β-gallium(III) oxide [C2/m, #12], V_Ga-Hf_Ga associate, at Ga sites with 4 O neighbors (average 1.84 Å) and 4 O neighbors (average 1.84 Å), spin moment 1 μB in the -1 charge state and 0 μB in the -2 charge state, with the -2 charge state in a metastable structure
functional: DD-r2SCAN
remark: it has rearranged away from the named sites; one charge is never the lowest (negative U); such values missed their lab check
E_em for electron capture at q = -1 (vertical, if radiative): 1.09 eV
vertical photoionization energy for electron emission from charge state -2: 3.85 eV

hexagonal lanthana [P-3m1, #164], O_i-Hf_La associate, charge 0, spin 1/2, about Cs symmetry, nucleus: La with 7 O at 2.37 to 2.71 Å, 2.56 Å from the atom with the most spin, mean of 2 alike
functional: PBEsol on HSE06 geometries
remark: this charge is never the stable one; the isotropic part lacks core polarization
A_iso(¹³⁹La): -10.5 MHz
lanthanum-139 axial hyperfine parameter b (with A∥ = a + 2b): 1.13 MHz

monoclinic As2Se3 [P21/c], Li on As's site, on the 4e site with 3 Se neighbours at a mean 2.42 Å
functional: DD-RSH-CAM
upper limit of the stable charge-state range: 2 e
lower limit of the stable charge states: -2 e

otherwise clean AlN(10-10), reaction NH3(g) + Cl* → NH2* + HCl(g) (exchange with a surface group; the molecule's H atom bonds to the surface group's Cl atom, and the rest of the molecule stays on the surface) at a surface Al atom, a neighbouring N bears H, 1.23 nm² cell
functional: r2SCAN+rVV10
remark: its k-points omit Γ, so the gap may be too wide
slab HOMO energy vs. vacuum before reaction: -6.09 eV
slab LUMO energy relative to vacuum before the reaction step: -2.77 eV
energy of the slab's highest occupied state with respect to vacuum after reaction and desorption of any gaseous byproduct: -5.18 eV

hafnon (hafnium silicate), Co_Hf center, total magnetic moment 6 μB for q = +1 and 5 μB for q = 0
functional: DD-r2SCAN + one-dimensional multiphonon theory with HSE06 coupling
remark: the same atoms are lower as another defect; the spin is unsure; a real capture probably passes through an excited state; from an extrapolated curve; near or past the s-wave limit, so it only shows fast capture; such values missed their lab check badly, and real capture can be far faster
hole capture cross section by direct multiphonon emission at 300 K for the defect in charge state 0: 8.4e-14 cm²

amorphous In-Ga-Zn oxide (In:Ga:Zn = 2:3:1), In atom (bonded to 6 O; 3.77 Å from the defect) at an O vacancy (charge 0; the missing O was bonded to 2 In, 1 Ga and 1 Zn; nearest metals Zn at 1.4 Å, In at 1.8 Å, In at 2.3 Å, Ga at 2.7 Å and Ga at 3.8 Å)
functional: LAK on r2SCAN geometries
remark: such values missed their lab check, which had only other elements; a learned potential made the glass
¹¹⁵In quadrupolar coupling constant C_Q: 165 MHz

amorphous phase of In-Ga-Zn-O with 1:4:1 cation stoichiometry, Ga atom (bonded to 4 O; 3.04 Å from the defect) at an O vacancy (charge +2; the missing O was bonded to 2 Ga and 1 Zn; nearest metals Ga at 2.2 Å, Zn at 2.5 Å, Ga at 2.9 Å, Ga at 3.0 Å and Ga at 3.2 Å)
functional: HSE06 on r2SCAN geometries
remark: such values missed their lab check; a learned potential made the glass; includes a lasting rearrangement of the glass
gallium-71 quadrupolar coupling C_Q: -9.1 MHz

2H-MoTe2:Si (P63/mmc, [Si] = 5.4×10²⁰ cm⁻³, 2.08% of Te sites), ordered uncharged dopants in a bulk layered crystal, r2SCAN+rVV10-optimized lattice of the undoped material, spin-orbit effects ignored
functional: HSE06 on r2SCAN+rVV10 geometries
remark: not checked against measurements
E_V(doped) − E_V(undoped) with the host cores aligned: -0.020 eV
Bloch character retained by the valence band edge: 95 %
Si-projected weight of the valence-band edge: 0.1 %
shift of the conduction band minimum on doping, referenced to the host atomic cores: 0.004 eV
conduction-band-edge spectral weight after doping: 93 %
Si character of the CBM: 0.2 %

β-Si3N4(0001) with 6.0 Si-H and 6.0 NH per nm², Hf atom (bonded to H and 4 Cl) of intact adsorbed HfCl4, coverage 0.67 per nm²
functional: PBEsol ΔSCF on r2SCAN+rVV10 geometries
remark: its lab check passed, but had no case like this; its calibration, in a metal, may not carry over; less sure, as electrons probably drifted into a level that the hole pulls down; less sure for a transition metal in a compound
E_B(Hf 4f7/2) (adsorbate-free surface E_vac = 0, calibrated to one experimental line): 22.23 eV

Al(C2H5)(dmap) adsorbed on Al/Cu-terminated η2-CuAl(001) (axes b < c < a), dmap: 1-dimethylamino-2-propoxide
functional: rev-vdW-DF2
shortest bond from adsorbate Al to surface Al: 2.56 Å
shortest adsorbate-to-substrate O–Al bond distance: 1.90 Å
aluminum–carbon bond length in the adsorbate: 2.00 Å
maximum C-C bond length within the adsorbate: 1.54 Å
aluminum–oxygen bond length in the adsorbate: 1.88 Å
carbon–oxygen bond length in the adsorbate: 1.45 Å

a free-standing (001) film of 6 cation layers cut from polar orthorhombic (Pca21) ZrO2, polar axis c, at -1.5% biaxial strain, with 1 × (OH⁻ added on the positive face and H⁺ added on the negative face) per 26 Å² cell
functional: r2SCAN+rVV10
remark: not checked against measurements; rough, as the bare film leaves this phase
E(products) − E(reactants) per pair of charges put on the faces when the bare slab takes up H2O: -0.795 eV

uptake of one C2H6O2 by [TaO(OH)4(H2O)]⁻ in water, releasing 2 H2O and forming [Ta(C2H4O2)(OH)4]⁻, ligand, in any protonation state: ethylene glycol
functional: ωB97M-V/SMD//B3LYP-D4 with 12 explicit outer waters plus a DLPNO-CCSD(T) correction found without them
remark: not checked against measurements, and ωB97M-V/SMD's mean absolute error on binding constants is 2.5 log units
decadic logarithm of K_eq at 25 °C: 2.6

V_OH defect (one H inside an O vacancy) in a-In-Al-Zn-O with In:Al:Zn = 3:1:2, charge +1, H coordinated by 2 In (1.84 Å, 1.93 Å), nearest-neighbour O of H at 2.62 Å
functional: r²SCAN
remark: a learned potential made the glass; this method's wavenumbers just missed their lab check
highest harmonic wavenumber of H: 1560 cm⁻¹
Q_B(H): -0.44 e

a shorted capacitor of tetragonal (P42/nmc) ZrO2 (100) between O-ended RuO2(100) electrodes, 8 cation planes thick, clamped to the polar phase's lattice, pseudocubic indices, fourfold axis in the plane along the polar phase's long axis, rutile RuO2 strained to fit the film, single domain
functional: r2SCAN+rVV10
remark: the same calculation in HSE06 missed its lab check; an electrode reconstructed; an interface reacted; sensitive to spin
average electron Schottky barrier of the top and bottom interfaces: 2.70 eV
Φ_Bp (mean of top and bottom interfaces): 1.91 eV

Zr(C2H4)Cl3 adsorbate on D0₂₃-type ZrAl3(110), Al termination
functional: rev-vdW-DF2
remark: this method missed its lab check
E_f (vs. Zr(s), CH4(g), HCl(g), H2(g)): -4.87 eV

homogeneous gas reaction in which RuHF4 and AlH3 swap ligands to yield RuH2F3 and AlH2F
functional: r2SCAN-D4//ωB97X-D3(BJ)
remark: not checked against measurements; a species has a lower, rearranged form; a species is a high-lying doublet, not what would really form
enthalpy of reaction at 298 K: -55.6 kJ/mol